Simulation summary

When Cu2SnO4 (I-42m) is calculated with SevenNet-l3i5 (machine-learned potential) (remark: doubtful: it relaxed to a cell whose proportions differ from the given one's by over 8%), the average volume per atom is 13.4 Å³/atom. We ran GFN1-xTB (tight binding) on SnSi7 (P3m1) and found that its average volume per atom is 23.0 Å³/atom.